Within r²SCAN on HSE06 geometries, the C_Si–V_Si center in zinc-blende SiGe (an ordered alloy, charge -1, spin 1/2, about Cs symmetry, nucleus: Ge with 3 Si at 2.41 to 2.44 Å, with the most spin, mean of 2 alike) (remark: the ground state is unsure; may be spin-contaminated; the isotropic part lacks core polarization) is found to have an isotropic ⁷³Ge hyperfine constant of -137 MHz and a ⁷³Ge dipolar hyperfine constant T (A∥ = a_iso + 2T) of -12.2 MHz.